[an optimally tuned hybrid (PBE-based)] MgInF5 (C2/c): tuned short-range exact-exchange mixing parameter = 44.1 %, spread Ω of the Wannier function used in the optimal tuning = 0.61 Å²
[an optimally tuned hybrid (PBE-based)] LiTaO2 (P63/mmc, hexagonal): tuned short-range exact-exchange mixing parameter = 17.6 %, spread Ω of the Wannier function used in the optimal tuning = 4.94 Å²
[an optimally tuned hybrid (PBE-based)] Na4Ge2Te5 (P-1, triclinic): tuned short-range exact-exchange mixing parameter = 36.5 %, spread Ω of the Wannier function used in the optimal tuning = 2.99 Å²
[an optimally tuned hybrid (PBE-based)] Al3AsSe3 (Cm, monoclinic): tuned short-range exact-exchange mixing parameter = 39.7 %, spread Ω of the Wannier function used in the optimal tuning = 2.27 Å²
[an optimally tuned hybrid (PBE-based)] ZnAl2O4 spinel: tuned short-range exact-exchange mixing parameter = 33.9 %, spread Ω of the Wannier function used in the optimal tuning = 0.84 Å²
[an optimally tuned hybrid (PBE-based)] BaGa(BO3)F2 (P-62c, hexagonal): tuned short-range exact-exchange mixing parameter = 32.9 %, spread Ω of the Wannier function used in the optimal tuning = 1.15 Å²
[an optimally tuned hybrid (PBE-based)] Ca6HfO8 (Fm-3m, cubic): tuned short-range exact-exchange mixing parameter = 29.9 %, spread Ω of the Wannier function used in the optimal tuning = 1.13 Å²
[an optimally tuned hybrid (PBE-based)] GaTaO4 (Pnc2): tuned short-range exact-exchange mixing parameter = 24.1 %, spread Ω of the Wannier function used in the optimal tuning = 1.08 Å²
[an optimally tuned hybrid (PBE-based)] Ca2Ta2O7 (Fd-3m, cubic): tuned short-range exact-exchange mixing parameter = 31.4 %, spread Ω of the Wannier function used in the optimal tuning = 1.15 Å²
[an optimally tuned hybrid (PBE-based)] GeSiO4 (P3121): tuned short-range exact-exchange mixing parameter = 34.9 %, spread Ω of the Wannier function used in the optimal tuning = 1.43 Å²
[an optimally tuned hybrid (PBE-based)] ordered GaTe0.25Se0.75 (Cm, monoclinic): tuned short-range exact-exchange mixing parameter = 29.4 %, spread Ω of the Wannier function used in the optimal tuning = 2.74 Å²
[an optimally tuned hybrid (PBE-based)] LaAgO2 (R-3m, rhombohedral): tuned short-range exact-exchange mixing parameter = 22.3 %, spread Ω of the Wannier function used in the optimal tuning = 1.44 Å²
[an optimally tuned hybrid (PBE-based)] TiW2O8 (C2/m, monoclinic): tuned short-range exact-exchange mixing parameter = 23.2 %, spread Ω of the Wannier function used in the optimal tuning = 1.08 Å²
[an optimally tuned hybrid (PBE-based)] Mg2Ga2Se5 (P-3m1, trigonal): tuned short-range exact-exchange mixing parameter = 38.2 %, spread Ω of the Wannier function used in the optimal tuning = 2.22 Å²
[an optimally tuned hybrid (PBE-based)] CaLu2O4 (Pnma, orthorhombic): tuned short-range exact-exchange mixing parameter = 28.2 %, spread Ω of the Wannier function used in the optimal tuning = 1.16 Å²
[an optimally tuned hybrid (PBE-based)] Ca4ZrN4 (P-1, triclinic): tuned short-range exact-exchange mixing parameter = 13.8 %, spread Ω of the Wannier function used in the optimal tuning = 2.12 Å²